First-principles data

| Formula | Space group | Case | Method | Lattice contribution to the thermal conductivity along a within one grain of size 100 nm [W/mK] | b-axis lattice thermal conductivity of a single 100 nm grain [W/mK] | c-axis lattice thermal conductivity of a single 100 nm grain [W/mK] |
|---|---|---|---|---|---|---|
| La2(CN2)3 | C2/m | at 300 K | r2SCAN meta-GGA | 2.8 | 3.8 | 6.3 |